First-principles data

| formula | symmetry | functional | strongest infrared line [cm-1] | strongest infrared line's intensity [km/mol] | total infrared intensity [km/mol] | highest polar longitudinal frequency [cm-1] |
|---|---|---|---|---|---|---|
| BaHg2O2Cl2 | P4/mbm | r2SCAN | 520 | 975 | 1997 | 560 |
| Ag2B2SeS3 | C2 | r2SCAN | 636 | 658 | 3087 | 682 |
| MnSc2S4 | Fd-3m | r2SCAN and PBEsol+U | 232 | 3050 | 4399 | 389 |
| FeTiF6 | P-1 | r2SCAN+U and HSE06 | 554 | 1027 | 3814 | 718 |
| Na3Cu(NO3)(P2O7)·3H2O | P2_1/m | r2SCAN and HSE06 | 3405 | 2635 | 16712 | 3736 |
| CuS2O5 | C2/c | r2SCAN+rVV10 and HSE06 | 1035 | 2071 | 4117 | 1186 |
| BaLa2Te4 | Cmcm | r2SCAN+rVV10 and r2SCAN | 114 | 535 | 1590 | 176 |
| Cs3SbS3 | P2_13 | r2SCAN+rVV10 and r2SCAN | 300 | 568 | 1238 | 342 |
| Ba2CuTeO6 | I4/mmm | r2SCAN and HSE06 | 584 | 2441 | 7665 | 712 |
| CaAgGaF6 | P-31c | r2SCAN | 368 | 375 | 2083 | 540 |
| Rb2Mo3O10 | C2/c | r2SCAN | 701 | 1349 | 8841 | 986 |
| RuIn3 | P4_2/mnm | r2SCAN | 246 | 538 | 2112 | 266 |